Computed values

[r2SCAN+rVV10] La3Pd2Sb4 (C2/m, #12): mean interband ε2 from 800 to 2500 nm = 27
[r2SCAN] IrLaTi (P4/nmm, #129): mean Bader basin volume (La) = 24.3 Å³, mean Bader basin volume (Ti) = 10.9 Å³, mean Bader basin volume (Ir) = 31.8 Å³
[r2SCAN] AsCoSc2 (Amm2, #38): states at the Fermi level per eV per atom of its element (Sc 3d) = 0.23, states at the Fermi level per eV per atom of its element (Co 3d) = 0.35, states at the Fermi level per eV per atom of its element (As 4s) = 0.004, states at the Fermi level per eV per atom of its element (As 4p) = 0.12
[r2SCAN] Ag2AuZn5 (I4/mmm): interband ε2 (0.5 eV) = 27, interband ε2 (0.75 eV) = 9.9, interband ε2 (1 eV) = 17, interband ε2 (1.25 eV) = 11, interband ε2 (1.5 eV) = 15, interband ε2 (2 eV) = 16